According to vdW-DF3-opt2, InAsS4 (space group P2/m) has a theoretical density of 4.22 g/cm³, a formation energy ΔE_cp relative to the most competing phases of 184 meV atom⁻¹ and a density of states at the Fermi level of 0.27 per eV per atom.
According to HSE06 hybrid DFT, Ho2O2Se (space group P-3m1, trigonal) has a theoretical density of 8.67 g/cm³ and a formation energy ΔE_cp relative to the most competing phases of -83 meV atom⁻¹.
At the r2SCAN meta-GGA level, the (221) surface of BaHg (space group Pm-3m) shows a vacuum work function of 2.42 eV.
At the r2SCAN meta-GGA level, In5P3S3 (space group Pmm2, orthorhombic) shows a theoretical density of 4.31 g/cm³, a formation energy ΔE_cp relative to the most competing phases of 31 meV atom⁻¹ and a crystal binding energy relative to isolated atoms of 3.34 eV/atom.
At the HSE06 hybrid DFT level, ZnAl2O4 spinel (space group Fd-3m) shows a hole Fermi surface complexity factor (HSE06) of 9.7, a smallest principal hole effective mass (HSE06) of 1.82 m₀, a largest eigenvalue of the HSE06 hole effective mass tensor of 1.82 m₀, a minimum same-k energy spacing between the topmost valence band and the next near the valence band maximum in HSE06 of 0.00 eV, an assured hole Fermi surface complexity factor (HSE06) of 7.9 and an assured DOS mass m_d* for holes from HSE06 of 6.80 m₀.
At the r2SCAN meta-GGA level, a (102) slab of SmPdSb2 (space group P4/nmm, tetragonal) shows a vacuum work function of 4.14 eV.
According to r2SCAN meta-GGA, a (11-1) slab of Hf3ZrO8 (space group P2, monoclinic) has a surface energy γ of 1.47 J/m2.
At the Boltzmann equation in r²SCAN level, stannite-type Cu2ZnSiTe4 shows a relative coherence contribution to the lattice thermal conductivity at 300 K (BTE, r2SCAN) of 1.00 %, a lattice thermal conductivity anisotropy ratio κ_max/κ_min at 300 K (BTE, r2SCAN) of 1.26, a lowest principal lattice thermal conductivity at 300 K from the phonon Boltzmann equation with r2SCAN force constants of 7.30 W/m·K, a ⟨Γ/ω⟩ (phonon BTE, r2SCAN, 300 K) of 1.00 % and an average κ_L at 300 K (BTE, r2SCAN) of 8.56 W/m·K.